bare α-Al$_2$O$_3$ (0001) substrate, O atom (bonded to C and Al, and to Al of the surface) of intact adsorbed AlMe2(OiPr), at a coverage of 0.73/nm² by HSE06 ΔSCF on r2SCAN+rVV10 geometries (remark: its lab check passed, but had no case like this; at best metastable, as a reacted form is lower) => O 1s core ionization energy (relative to the vacuum level of the surface with no adsorbate, calibrated using one experimental peak) 537.38 eV, ΔE$_B$(O 1s) relative to the substrate line 2.14 eV
a-HfO$_2$ with OH coverage of 6.7 nm⁻², O atom (bonded to H and C, and to Hf of the surface) of intact adsorbed iPrOH, at a coverage of 0.84/nm² by PBEsol ΔSCF on r2SCAN+rVV10 geometries (remark: its lab check passed, but had no case like this; one small patch, and a learned potential made the glass) => O 1s core ionization energy (relative to the vacuum level of the surface with no adsorbate, calibrated using one experimental peak) 537.78 eV, ΔE$_B$(O 1s) relative to the substrate line 3.27 eV
amorphous SiO2 with 4.1 F per nm², surface O atom (bonded to Si, and to Mo of the adsorbate; 0.1 Å above the adsorbate-free surface's top heavy atom) beside reacted MoOCl4 (split into Cl3MoO (on O) and Cl (on Si)), coverage 0.69 per nm² by r2SCAN ΔSCF on r2SCAN+rVV10 geometries (remark: its lab check passed, but had no case like this; one small patch, and a learned potential made the glass; the surface is metastable, as it has a lower form; other products may be lower) => O 1s core ionization energy (relative to the vacuum level of the surface with no adsorbate, calibrated using one experimental peak) 538.02 eV, ΔE$_B$(O 1s) relative to the substrate line -0.78 eV, ΔBE_initial(O 1s) vs. substrate peak 0.29 eV, final-state term of ΔE$_B$(O 1s) relative to the substrate peak -1.07 eV
monoclinic HfO2(010) between W(110) electrodes with 5.6 more O per nm², O atom (bonded to 3 Hf at 2.04 to 2.12 Å; 2.8 Å from the defect's centre; 4.5 Å into the monoclinic HfO2(010) from the electrode's outer plane) at Cl on O's site (2.1 Å into the monoclinic HfO2(010) from the electrode's outer plane) in a stack by LAK ΔSCF on r2SCAN geometries (remark: atoms' shifts narrowly missed their lab check; one small model of the interface; includes a wider rearrangement of the stack; atoms move off their sites; the oxide's binding energies are probably too high) => XPS binding energy of O 1s with respect to the Fermi level, calibrated to a single experimental line 530.96 eV